{"formula": "Mg2Zr2Ti", "sg": "I4/mmm", "case": "neutral magnesium-site vacancy (V_Mg), 65-atom supercell, elemental reference states", "xc": "HSE06", "remark": "doubtful: it includes the strain energy of another functional's geometry", "defect formation energy [eV]": 1.42}